| formula | system | functional | remark | thermochemical onset at 0 K [eV] |
|---|---|---|---|---|
| process e⁻ + Ru(C4H6)(CO)2 → Ru(C4H6)(CO)⁻ + CO (DEA, gas phase) | ligand: butadiene | PBE0-D3(BJ)//ωB97X-D3(BJ) | not checked against measurements | 1.06 |